| Compound | Case | Method | Remark | Energy relative to the bulk α (corundum, R-3c) phase and free H2O at 0 K [meV per cation] |
|---|---|---|---|---|
| free-standing α-Al₂O₃ in the corundum structure (R-3c, (0001) slab, thickness = 8 cation layers) | planes indexed using lattice constants 4.8, 4.8, 13.0 Å, after adsorption of 2 H₂O on each face of the 20 Å² cell | LDA on r²SCAN+rVV10 geometries | not checked against measurements | -115.5 |